Calculated properties

HSE06 gives Sr3Ga3SbSi2O14 (space group P321) a calculated minimum direct energy gap of 5.62 eV.